First-principles data

We ran GGA-PBE on C₆Ta₅Zr (space group No. 164) and found that its energy of formation is -0.72 eV/atom.

We ran LDA on HgBa2Ca2Cu3O8 (space group P4/mmm) (remark: doubtful: it includes the strain energy of another functional's geometry) and found that its energy of formation is -2.01 eV/atom.